Calculated properties

Crystal & Symmetry & Case & Theory & Remark & Result \\
\hline
(110)-oriented tetragonal Zn$_2$SeTe surface & I-42d & 6.2 Å thick layer & WC & - & ionization energy 5.46 eV \\
cubic yttrium hexaboride & Pm-3m & Ta$_\text{Y}$ defect, substitution level 1/4 & r2SCAN & doubtful: it includes the strain energy of another functional's geometry & substitution energy 4.71 eV \\
AgAu2VSe4 & P-42m & - & SevenNet-l3i5 (machine-learned potential) & - & formation energy -0.31 eV/atom \\
A15 V$_3$Pd & Pm-3n & Mo$_\text{V}$ defect, Mo doping level: 8.33% & r2SCAN+D3(BJ) & - & density of states within about 0.4 eV of the Fermi level 1.226 states/eV per atom \\
rhombohedral Al$_6$C$_3$N$_2$ & R-3m & Cu$_\text{Al}$ defect (next to 3 C), Cu doping level: 4.17% & LDA & - & theoretical gap between filled and empty levels 0.000 eV \\
monoclinic Sc$_5$NO$_5$ & C2/m & V$_\text{Sc}$ (q = 0) defect (site 1 of 3), periodic cell with 33 atoms & r2SCAN & - & mean outward shift of the defect site's first shell of neighbours 0.153 Å; largest shift of a host atom 0.209 Å \\
(11-20)-oriented hexagonal HfNbCSn surface & P6$_3$mc & 8.1 Å thick layer & r2SCAN & - & surface energy 1.95 J/m2 \\
hexagonal Ir$_3$Co & P-6m2 & - & PBEsol & - & density of states within about 0.2 eV of the Fermi level 1.089 states/eV per atom; mean Fermi velocity 4.148 10⁵ m/s; spin polarisation near the Fermi level 6.65 %; largest spin moment on one atom 1.681 μB \\
trigonal FeCo$_6$Pd & P3m1 & - & r2SCAN & - & lowest optical phonon at the zone centre (negative if imaginary) -75.07 cm⁻¹ \\
hexagonal LiNbTe$_2$ & P6$_3$/mmc & Ti$_\text{Nb}$ defect, substitution level 1/8 & LDA & doubtful & net spin moment of the cell 0.107 μB; largest spin moment on one atom 0.036 μB \\
trigonal NiAuAgIn$_2$ & P3m1 & Ag$_\text{In}$ (q = 0) defect (next to 3 Ag, 3 Au, 3 In and 2 Ni), periodic cell with 30 atoms & PBEsol & - & density of states within about 0.4 eV of the Fermi level 0.489 states/eV per atom \\
rhombohedral Sb$_2$Se$_2$Te & R3m & Br$_\text{Te}$ defect, substitution level 1/7 & MS1 & - & theoretical widest gap near the Fermi level 0.479 eV; theoretical gap between filled and empty levels 0.000 eV \\
ringwoodite (magnesium orthosilicate) & - & Pt$_\text{Si}$ defect, substitution level 1/8 & mTASK & - & net spin moment of the cell 4.004 μB; largest spin moment on one atom 2.074 μB \\
orthorhombic Rb$_2$PdN$_2$O$_4$Cl$_2$ & Cmce & - & HISS & - & theoretical smallest direct gap 4.450 eV \\
(100)-oriented tetragonal BaIrRhP$_2$ surface & I-4m2 & 7.8 Å thick layer & PBEsol & doubtful: the cells may differ in a second way, such as a distortion that only some of them made, so their differences needn't come from the stated change & surface energy 1.10 J/m2 \\
Ru2Al3 & I4/mmm & Pb substituting for Ru, 1 in 18 & SevenNet-0 (machine-learned potential) & - & substitution energy 2.63 eV \\